1. monoclinic palladium diselenide (space group P2₁/c), P = 3 GPa: WC lowest optical phonon at the zone centre (negative if imaginary) 52.96 cm⁻¹
2. SnB2ZrS3O3 (space group P1): r2SCAN lowest optical phonon at the zone centre (negative if imaginary) 57.09 cm⁻¹, mean electronic relative permittivity 5.238, long-wavelength refractive index (mean over directions) 2.289
3. tetragonal NbAg₄ (space group I4/m), (001) plane strained biaxially by -1%: PET-OMAD-S (machine-learned potential) lowest optical phonon at the zone centre (negative if imaginary) 120.4 cm⁻¹
4. trigonal B₅AlP₄As₂ (space group P3m1): PBEsol lowest optical phonon at the zone centre (negative if imaginary) 73.31 cm⁻¹
5. tetragonal InSn (space group P4/mmm), -1% uniaxial deformation along [100]: PBEsol (remark: doubtful: the k-mesh, or the interpolation on it, may be too coarse) lowest optical phonon at the zone centre (negative if imaginary) 22.94 cm⁻¹
6. 2H-TaS2 (space group P63/mmc): rev-vdW-DF2 lowest optical phonon at the zone centre (negative if imaginary) 26.06 cm⁻¹
7. rhombohedral caesium hexachloroantimonate (space group R3̄), (0001) plane strained biaxially by +1.2%: r2SCAN lowest optical phonon at the zone centre (negative if imaginary) 35.96 cm⁻¹, mean electronic relative permittivity 2.829, long-wavelength refractive index (mean over directions) 1.682
8. cubic dinickel orthosilicate (space group Fd3̄m), (110) plane strained biaxially by -1.6%: Hartree-Fock lowest optical phonon at the zone centre (negative if imaginary) 163.4 cm⁻¹
9. rhombohedral InGa₄Sb₅ (space group R3m), P = 1.5 GPa: PBEsol lowest optical phonon at the zone centre (negative if imaginary) 27.09 cm⁻¹
10. rhombohedral Nb₂W₅ (space group R3̄m), (0001) plane strained biaxially by -0.5%: PBEsol lowest optical phonon at the zone centre (negative if imaginary) 140.2 cm⁻¹
11. cubic NaLaRuH₆ (space group F4̄3m), applied [001]–[110] shear of +2.25%: r2SCAN lowest optical phonon at the zone centre (negative if imaginary) 151.4 cm⁻¹, mean electronic relative permittivity 4.912, long-wavelength refractive index (mean over directions) 2.216
12. monoclinic HfSSe (space group C2/m): r2SCAN+rVV10 lowest optical phonon at the zone centre (negative if imaginary) 55.11 cm⁻¹
13. tetragonal WIr₅Al₄ (space group P4/mmm): PET-OMAD-S (machine-learned potential) lowest optical phonon at the zone centre (negative if imaginary) 57.72 cm⁻¹
14. orthorhombic Ti₃Se (space group Cmcm), cell parameters taken from Ti₃S: PBEsol lowest optical phonon at the zone centre (negative if imaginary) 101.5 cm⁻¹
15. tetragonal VAu₃Cu₂ (space group P4/mmm): PBEsol (remark: not the ground state; doubtful) lowest optical phonon at the zone centre (negative if imaginary) 56.32 cm⁻¹
16. HfZrSe2Te2 (space group P3m1): r2SCAN+rVV10 lowest optical phonon at the zone centre (negative if imaginary) 21.87 cm⁻¹
17. cubic Cd₆Si₂N (space group Fm3̄m): PBEsol lowest optical phonon at the zone centre (negative if imaginary) -47.07 cm⁻¹
18. monoclinic Cs₂KSc₃Te₆ (space group C2/m): PET-MAD-S 1.6 (machine-learned potential) lowest optical phonon at the zone centre (negative if imaginary) 54.74 cm⁻¹
19. tetragonal Fr₄Na₄Te₃Se (space group I4mm), +1% uniaxial deformation along [110]: HISS lowest optical phonon at the zone centre (negative if imaginary) 27.60 cm⁻¹
20. tetragonal CuHg₂InSe₄ (space group I4̄2m), cell parameters taken from CuHg₂GaSe₄: r2SCAN lowest optical phonon at the zone centre (negative if imaginary) 22.15 cm⁻¹
21. cubic YCu₄Ag (space group F4̄3m): HISS lowest optical phonon at the zone centre (negative if imaginary) 104.6 cm⁻¹
22. MgAg2GeS4 (space group I-4): PET-MAD-S 1.6 (machine-learned potential) lowest optical phonon at the zone centre (negative if imaginary) 33.25 cm⁻¹, mean lattice thermal conductivity at 300 K 0.708 W/(m K), lattice thermal conductivity across the c axis at 300 K 0.743 W/(m K), lattice thermal conductivity along the c axis at 300 K 0.640 W/(m K), mean lattice thermal conductivity at 300 K with a single isotope of each element 0.712 W/(m K)
23. CuAl2AsS2 (space group I-4m2), on the lattice of CuGa2AsS2: PBEsol lowest optical phonon at the zone centre (negative if imaginary) 75.78 cm⁻¹
24. cubic Au₃In (space group Pm3̄m): LDA lowest optical phonon at the zone centre (negative if imaginary) 69.02 cm⁻¹